At the r²SCAN level, diffusion of F interstitials along the Σ3 (111) symmetric tilt boundary with [1$\bar{1}$0] tilt axis in CsCl-type IrAl (remark: not checked against measurements; some host atoms leave their sites in the lowest form) shows a defect segregation energy, E$_{seg}$, from the IrAl bulk to the boundary (negative for attraction) of -3.79 eV.